Simulation summary

In at the Hf position in monoclinic hafnium oxide (ground-state structure at each charge state q) was studied in DFT-HSE06 (remark: not checked against measurements), where its lowest principal value of the elastic dipole tensor for q = -1, EF = E_VBM (positive = expansive) equals 2.8 eV, its middle of the three eigenvalues of the elastic dipole P, charge state q = -1, Fermi level pinned at the VBM, P > 0 for expansion equals 3.2 eV and its highest principal component of the elastic dipole tensor, P_max (charge state -1, Fermi level at the valence band maximum, positive for expansion of the host) equals 7.5 eV.
Within DD-r2SCAN, N at an interstitial site in InGaZnO4 (IGZO) in #10 (ordered cation distribution, stable (not metastable) configuration for each charge state) (remark: the supercell may bias an open shell's anisotropy; not checked against measurements) is found to have a lowest principal value of the force dipole tensor at defect charge q = 0 (positive when it dilates the crystal) of 8.9 eV, a second-largest principal component of the elastic dipole tensor for charge state 0 (positive if the defect expands the lattice) of 9.0 eV and a highest principal component of the elastic dipole tensor, P_max (charge state 0, positive for expansion of the host) of 21.3 eV.
F at the N position adjacent to O at the N position in wurtzite gallium nitride in #186 (ground-state structure at each charge state q) was studied in DFT-HSE06 (remark: not checked against measurements), where its lowest principal value of the elastic dipole tensor for q = +1, EF = E_VBM (positive = expansive) equals -2.3 eV, its middle of the three eigenvalues of the elastic dipole P, charge state q = +1, Fermi level pinned at the VBM, P > 0 for expansion equals 9.2 eV and its highest principal component of the elastic dipole tensor, P_max (charge state +1, Fermi level at the valence band maximum, positive for expansion of the host) equals 15.9 eV.
C at the O position adjacent to Li at an interstitial site in beta-gallium oxide in #12 (ground-state structure at each charge state q) was studied in DD-r2SCAN (remark: not checked against measurements), where its lowest principal value of the elastic dipole tensor for q = -1, EF = E_VBM (positive = expansive) equals 12.1 eV, its middle of the three eigenvalues of the elastic dipole P, charge state q = -1, Fermi level pinned at the VBM, P > 0 for expansion equals 14.1 eV and its highest principal component of the elastic dipole tensor, P_max (charge state -1, Fermi level at the valence band maximum, positive for expansion of the host) equals 23.5 eV.
Ti at the La position adjacent to a La-site vacancy in hexagonal lanthanum oxide (at the global minimum of its migration energy profile) was studied in DFT-r2SCAN (remark: not checked against measurements), where its lowest principal value of the elastic dipole tensor for q = -2, EF = E_VBM (positive = expansive) equals -5.3 eV, its middle of the three eigenvalues of the elastic dipole P, charge state q = -2, Fermi level pinned at the VBM, P > 0 for expansion equals -2.0 eV and its highest principal component of the elastic dipole tensor, P_max (charge state -2, Fermi level at the valence band maximum, positive for expansion of the host) equals 0.7 eV.
Within DD-r2SCAN, N at the O position adjacent to N at the O position in α-alumina in #167 (ground-state structure at each charge state q) (remark: the supercell may bias an open shell's anisotropy; not checked against measurements) is found to have a lowest principal value of the elastic dipole tensor for q = +2, EF = E_VBM (positive = expansive) of 5.3 eV, a middle of the three eigenvalues of the elastic dipole P, charge state q = +2, Fermi level pinned at the VBM, P > 0 for expansion of 11.2 eV and a highest principal component of the elastic dipole tensor, P_max (charge state +2, Fermi level at the valence band maximum, positive for expansion of the host) of 24.5 eV.
Within DFT-r2SCAN, Sn at an interstitial site in β-silicon nitride in #176 (at the global minimum of its migration energy profile) (remark: not checked against measurements) is found to have a lowest principal value of the force dipole tensor at defect charge q = 0 (positive when it dilates the crystal) of 4.5 eV, a second-largest principal component of the elastic dipole tensor for charge state 0 (positive if the defect expands the lattice) of 16.2 eV and a highest principal component of the elastic dipole tensor, P_max (charge state 0, positive for expansion of the host) of 16.2 eV.
Within DD-r2SCAN, Mn at the Al position in wurtzite aluminum nitride in #186 (ground-state structure at each charge state q) (remark: not checked against measurements) is found to have a lowest principal value of the force dipole tensor at defect charge q = 0 (positive when it dilates the crystal) of -0.2 eV, a second-largest principal component of the elastic dipole tensor for charge state 0 (positive if the defect expands the lattice) of 6.7 eV and a highest principal component of the elastic dipole tensor, P_max (charge state 0, positive for expansion of the host) of 6.7 eV.
As on a lattice site adjacent to a native Si interstitial in diamond cubic silicon (ground-state structure at each charge state q) was studied in DFT-r2SCAN, where its lowest principal value of the elastic dipole tensor for q = +1, EF = E_VBM (positive = expansive) equals 5.4 eV, its middle of the three eigenvalues of the elastic dipole P, charge state q = +1, Fermi level pinned at the VBM, P > 0 for expansion equals 7.9 eV and its highest principal component of the elastic dipole tensor, P_max (charge state +1, Fermi level at the valence band maximum, positive for expansion of the host) equals 17.9 eV.
Co at an interstitial site in 4H-silicon carbide (ground-state structure at each charge state q) was studied in DFT-HSE06 (remark: not checked against measurements), where its lowest principal value of the elastic dipole tensor for q = -1, EF = E_VBM (positive = expansive) equals 9.6 eV, its middle of the three eigenvalues of the elastic dipole P, charge state q = -1, Fermi level pinned at the VBM, P > 0 for expansion equals 9.6 eV and its highest principal component of the elastic dipole tensor, P_max (charge state -1, Fermi level at the valence band maximum, positive for expansion of the host) equals 14.2 eV.
Within DD-r2SCAN, Ir on C's site in C in Fd-3m (in its lowest form at each charge) is found to have a lowest principal value of the elastic dipole tensor for q = -1, EF = E_VBM (positive = expansive) of 36.7 eV, a middle of the three eigenvalues of the elastic dipole P, charge state q = -1, Fermi level pinned at the VBM, P > 0 for expansion of 36.7 eV and a highest principal component of the elastic dipole tensor, P_max (charge state -1, Fermi level at the valence band maximum, positive for expansion of the host) of 52.9 eV.
Within DFT-r2SCAN, Ge at an interstitial site in monoclinic zirconia in #14 (at the global minimum of its migration energy profile) (remark: a rival form or path lies close; not checked against measurements) is found to have a lowest principal value of the elastic dipole tensor for q = +4, EF = E_VBM (positive = expansive) of 1.6 eV, a middle of the three eigenvalues of the elastic dipole P, charge state q = +4, Fermi level pinned at the VBM, P > 0 for expansion of 14.1 eV and a highest principal component of the elastic dipole tensor, P_max (charge state +4, Fermi level at the valence band maximum, positive for expansion of the host) of 25.8 eV.
Se at the O position in quartz (silica) in #154 (ground-state structure at each charge state q) was studied in DFT-r2SCAN (remark: the supercell may bias an open shell's anisotropy; not checked against measurements), where its lowest principal value of the elastic dipole tensor for q = +1, EF = E_VBM (positive = expansive) equals 1.3 eV, its middle of the three eigenvalues of the elastic dipole P, charge state q = +1, Fermi level pinned at the VBM, P > 0 for expansion equals 3.1 eV and its highest principal component of the elastic dipole tensor, P_max (charge state +1, Fermi level at the valence band maximum, positive for expansion of the host) equals 10.1 eV.
N at the O position adjacent to an O-site vacancy in quartz-type germanium dioxide (at the global minimum of its migration energy profile) was studied in DFT-r2SCAN (remark: a rival form or path lies close; depends on the cell's size; not checked against measurements), where its lowest principal value of the elastic dipole tensor for q = -1, EF = E_VBM (positive = expansive) equals -6.8 eV, its middle of the three eigenvalues of the elastic dipole P, charge state q = -1, Fermi level pinned at the VBM, P > 0 for expansion equals -2.9 eV and its highest principal component of the elastic dipole tensor, P_max (charge state -1, Fermi level at the valence band maximum, positive for expansion of the host) equals 0.1 eV.